We ran DFT-LDA on Ag2HgSiO4 (Pc) (+1.6% uniaxial strain along [010]) (remark: doubtful: the gap is so narrow that the bands may be crossed or inverted) and found that its calculated electronic band gap is 0.05 eV. We ran DFT-LDA on tetragonal ordered NiGa0.5Al0.5 (P4/mmm) (-1% (110) biaxial strain) and found that its electronic density of states near the Fermi level (within about 0.2 eV) is 0.396 states/eV per atom, its average vF is 7.173 10⁵ m/s, its strain energy is 1.060 meV/atom and its half-trace of the in-plane stress tensor (compression negative) is -1.270 GPa. When rhombohedral In3AlP2As2 (R3m) is calculated with PET-OMAD-S (machine-learned potential), the volume per atom is 25.4 Å3/atom. We ran GGA-PBEsol on hexagonal CuMg4As3 (P-6m2) and found that its heat of formation is -0.22 eV atom⁻¹. When orthorhombic GdRu2SiC (Cmcm) is calculated with PBE+U, the largest atomic spin magnetic moment is 6.880 μB. We ran GGA-PBE on WP (P-6m2) (+1.5% biaxial strain in the (0001) plane) and found that its lowest zone-center optical phonon frequency (negative if imaginary) is 375.4 cm-1. We ran DFT-LDA on monoclinic Rb6ScAlO6 (Cm) (cell parameters taken from Rb6GaAlO6) and found that its calculated electronic band gap is 2.44 eV. When tetragonal strontium hafnate (SrHfO3) (P4/mbm) is calculated with vdW-DF-C09, the relative energy E_rel (reference: I4/mcm structure) is 7.49 meV/atom.